Simulation summary

According to DFT (PBEsol), the band of the bend of OH bonded to Si (mixed with the motion of the slab's own bonds; the higher in wavenumber of 2 such; one mode per cell) at the reacting site before the step O-H* + SiHCl3 → O-SiHCl2* + HCl on a-SiO2 terminated by OH at an areal density of 4.1 nm⁻² (A_cell = 1.5 nm²) (remark: not checked against measurements; one small patch, and a learned potential made the glass; less sure, as it couples to atoms that were held; rough, from few k-points) has an IR intensity per cell summed over both in-plane directions of 280 km/mol.